rhombohedral LiMg3Zn6Al2 (space group No. 160) was studied in MACE-MPA-0 (machine-learned potential), where its modulus of rigidity (Hill average) equals 31.27 GPa, its Young's modulus E in the Hill approximation equals 78.27 GPa, its highest Γ-point phonon frequency of the simulation cell equals 317.7 1/cm, its mixing enthalpy with respect to R-3m Mg2Zn3Al and R-3m Li2Zn3Al equals -11.86 meV atom⁻¹, its Poisson's ratio (Hill) equals 0.251 and its polycrystalline P-wave velocity equals 4.671 km/s.

cubic Rh4Sn7Pb (space group No. 215) was studied in HSE06, where its modulus of rigidity (Hill average) equals 29.75 GPa, its Young's modulus E in the Hill approximation equals 82.09 GPa, its highest Γ-point phonon frequency of the simulation cell equals 183.9 1/cm, its mixing enthalpy with respect to Fm-3m RhSn2 and Fm-3m RhPb2 equals 4.717 meV atom⁻¹, its Poisson's ratio (Hill) equals 0.380 and its polycrystalline P-wave velocity equals 4.044 km/s.

tetragonal LuY3Ag2 (space group No. 123) was studied in MACE-MPA-0 (machine-learned potential), where its modulus of rigidity (Hill average) equals 25.11 GPa, its Young's modulus E in the Hill approximation equals 63.54 GPa, its C11 equals 81.48 GPa, its C12 equals 26.58 GPa, its C13 equals 34.68 GPa and its C33 equals 54.98 GPa.

Within MACE-MPA-0 (machine-learned potential), orthorhombic MgRuGa (space group No. 47) is found to have a modulus of rigidity (Hill average) of 46.30 GPa, a Young's modulus E in the Hill approximation of 120.0 GPa, a Poisson's ratio (Hill) of 0.296, a polycrystalline P-wave velocity of 5.260 km/s, a polycrystalline transverse sound velocity of 2.830 km/s and a Debye characteristic temperature from elastic data of 354.5 K.

triclinic ZnCdHgO3 (space group No. 1) was studied in r2SCAN, where its modulus of rigidity (Hill average) equals 16.16 GPa, its Young's modulus E in the Hill approximation equals 46.27 GPa, its highest Γ-point phonon frequency of the simulation cell equals 515.1 1/cm, its Poisson's ratio (Hill) equals 0.432, its polycrystalline P-wave velocity equals 4.131 km/s and its polycrystalline transverse sound velocity equals 1.432 km/s.

Within MACE-MPA-0 (machine-learned potential), monoclinic Zn2Sn2Se3Te (space group No. 8) is found to have a modulus of rigidity (Hill average) of 8.62 GPa, a Young's modulus E in the Hill approximation of 21.64 GPa, a highest Γ-point phonon frequency of the simulation cell of 215.4 1/cm, a Poisson's ratio (Hill) of 0.255, a polycrystalline P-wave velocity of 2.286 km/s and a polycrystalline transverse sound velocity of 1.311 km/s.

hexagonal SrRh3Ga2 (space group No. 191) was studied in r2SCAN, where its modulus of rigidity (Hill average) equals 66.00 GPa, its Young's modulus E in the Hill approximation equals 170.0 GPa, its C11 equals 203.5 GPa, its C12 equals 68.34 GPa, its C13 equals 110.5 GPa and its C33 equals 234.6 GPa.

Within PET-OMAD-S+D3(BJ) (machine-learned potential), orthorhombic Na2HgBrCl3 (space group No. 38) is found to have a modulus of rigidity (Hill average) of 11.04 GPa, a Young's modulus E in the Hill approximation of 28.12 GPa, a highest Γ-point phonon frequency of the simulation cell of 215.7 1/cm, a mixing enthalpy with respect to Cmmm Na2HgBr4 and Cmmm Na2HgCl4 of -11.41 meV atom⁻¹, a Poisson's ratio (Hill) of 0.274 and a polycrystalline P-wave velocity of 2.879 km/s.

TbGeBi (space group Cmcm) was studied in SevenNet-l3i5 (machine-learned potential), where its modulus of rigidity (Hill average) equals 23.45 GPa, its Young's modulus E in the Hill approximation equals 62.51 GPa, its Poisson's ratio (Hill) equals 0.333, its polycrystalline P-wave velocity equals 3.173 km/s, its polycrystalline transverse sound velocity equals 1.589 km/s and its Debye characteristic temperature from elastic data equals 178.6 K.

trigonal Cd4SSeTe2 (space group No. 156) was studied in Stillinger-Weber (force field), where its modulus of rigidity (Hill average) equals 25.13 GPa, its Young's modulus E in the Hill approximation equals 64.23 GPa, its C11 equals 81.27 GPa, its C12 equals 31.89 GPa, its C13 equals 29.37 GPa and its C33 equals 90.24 GPa.

Within PBEsol, hexagonal calcia (CaO) (space group No. 194) is found to have a modulus of rigidity (Hill average) of 35.01 GPa, a Young's modulus E in the Hill approximation of 93.36 GPa, an energy relative to the rock-salt phase of 90.10 meV atom⁻¹ and a Poisson's ratio (Hill) of 0.333. Measurements on CaO (Fm-3m) find a Young's modulus of 200 GPa (ceramic). Measurements on CaO (rock salt, Fm-3m) find a shear modulus of 74 GPa (273 K, Hill average of single-crystal constants, ultrasonic pulse) and a Poisson's ratio of 0.223 (273 K, Hill average of single-crystal constants, ultrasonic pulse).

Within PET-OMat-S (machine-learned potential), Hg2ZnCd3Se6 (space group P1) is found to have a modulus of rigidity (Hill average) of 16.39 GPa, a Young's modulus E in the Hill approximation of 43.84 GPa, a highest Γ-point phonon frequency of the simulation cell of 185.9 1/cm, a mixing enthalpy with respect to Cc HgZn2Se3 and Cc HgCd2Se3 of 3.546 meV atom⁻¹, a Poisson's ratio (Hill) of 0.337 and a polycrystalline P-wave velocity of 3.313 km/s.

tetragonal CuAg2VTe4 (space group No. 111) was studied in PBEsol, where its modulus of rigidity (Hill average) equals 11.72 GPa, its Young's modulus E in the Hill approximation equals 30.46 GPa, its highest Γ-point phonon frequency of the simulation cell equals 271.1 1/cm, its Poisson's ratio (Hill) equals 0.299, its polycrystalline P-wave velocity equals 2.582 km/s and its polycrystalline transverse sound velocity equals 1.382 km/s.

hexagonal YScB4 (space group No. 191) was studied in PET-OMat-S (machine-learned potential), where its modulus of rigidity (Hill average) equals 171.8 GPa, its Young's modulus E in the Hill approximation equals 378.0 GPa, its C11 equals 394.3 GPa, its C12 equals 16.58 GPa, its C13 equals 63.60 GPa and its C33 equals 342.2 GPa.

tetragonal Nb2Ni2GeSi (space group No. 99) was studied in MACE-MPA-0 (machine-learned potential), where its modulus of rigidity (Hill average) equals 83.77 GPa, its Young's modulus E in the Hill approximation equals 219.5 GPa, its C11 equals 255.7 GPa, its C12 equals 177.0 GPa, its C13 equals 141.4 GPa and its C33 equals 303.0 GPa.

Within SevenNet-0 (machine-learned potential), rhombohedral Ca2LiO2Br (space group No. 166) is found to have a modulus of rigidity (Hill average) of 19.39 GPa, a Young's modulus E in the Hill approximation of 52.52 GPa, a C11 of 103.0 GPa, a C12 of 43.64 GPa, a C13 of 32.93 GPa and a C33 of 116.7 GPa.